First-principles data

MoWTe₄ (Pmm2) by DFT-LDA (remark: doubtful: it includes the strain energy of another functional's geometry) → energy of mixing from MoTe2 and WTe2 in the P-6m2 structure -1.221 meV/atom
Si₃C (P31m) by DFT (PBEsol) → longitudinal speed of sound in a polycrystal 9.760 km/s, transverse speed of sound in a polycrystal 5.813 km/s, elastic Debye temperature 782.5 K
CaAu₂ (Imma) by HSE06 hybrid DFT (remark: doubtful: it includes the strain energy of another functional's geometry) → formation energy -0.67 eV per atom
Ga5Al3TeSe7 (P3m1), -2.25% biaxial strain in the (0001) plane, other dimensions held by HISS+SOC → calculated band gap 0.57 eV
MnSnF₆ (Fm3̄m) by WC (remark: not the ground state) → net magnetic moment 0.62 μB per atom
AuCuInGaTe₄ (I4̄) by DFT (PBEsol) → elastic constant C44 27.63 GPa, Poisson's ratio (Hill average) 0.328, longitudinal speed of sound in a polycrystal 3.458 km/s, transverse speed of sound in a polycrystal 1.749 km/s, elastic Debye temperature 188.9 K
Mo₃Ru₅ (P6̄m2) by r2SCAN meta-GGA → density of states within about 0.2 eV of the Fermi level 0.875 states/eV per atom
YPt₃P (P4mm) by DFT (PBEsol) (remark: without LO-TO splitting) → highest zone-center phonon frequency 457 cm⁻¹